DFT results

[r2SCAN] 211 MAX phase Nb2AlC, (10-10) face: E_vac − E_F = 4.1 eV
[r2SCAN] orthorhombic CaVO3 (space group Pnma), (120) face: E_vac − E_F = 4.1 eV
[r2SCAN] NiRhB (space group C2/m), (10-1) face, no spin: E_vac − E_F = 5.2 eV
[r2SCAN] CrRu3 (space group P6_3/mmc), (0001) face: E_vac − E_F = 4.6 eV